Simulation summary

Q: What does optB88-vdW//rev-vdW-DF2 give for the reaction SiHCl* → SiCl* + H* on Ru/Si-terminated CsCl-type RuSi(110) (remark: the same calculation in rev-vdW-DF2 missed its lab check)?
A: The reaction barrier measured from the adsorbed reactant is 0.44 eV.

Task: estimate the HSE06 on r2SCAN geometries result for a Ga atom (bonded to 4 O; 3.64 Å from the defect) at interstitial H (charge +1; as a hydroxyl; nearest metals In at 2.5 Å, Zn at 2.5 Å, In at 2.7 Å, In at 2.7 Å and Zn at 2.7 Å) in amorphous In-Ga-Zn oxide (In:Ga:Zn = 1:1:2) (remark: such values missed their lab check; a learned potential made the glass).
Answer: C_Q(⁷¹Ga) 18.6 MHz

Q: What does RPBE//r2SCAN+rVV10 give for the reaction Al* + F* + HI(g) → AlI* + HF(g) at a top Al atom (originally bonded to 5 F) on α-AlF3(01-12), five-coordinated site (surface unit cell of 1.92 nm²) (remark: not checked against measurements; a state may be metastable)?
A: The reaction energy ΔE for taking up the ligand is 1.28 eV.

Task: estimate the r2SCAN molecular dynamics result for one impact of a neutral 4 eV Xe atom on pristine Pt(111) (incident angle 45° (0° = normal), undeflected path 1.71 Å from one Pt and 0.47 Å from a second, both in the topmost layer, sample at 0 K) (remark: not checked against measurements; one trajectory, not a mean).
Answer: E_kin(reflected Xe) 2.67 eV, fraction of incident energy retained by the reflected Xe 66.6 %, θ_out of reflected Xe w.r.t. the surface normal 60 deg and total scattering angle of reflected Xe with respect to the incident beam direction 75 deg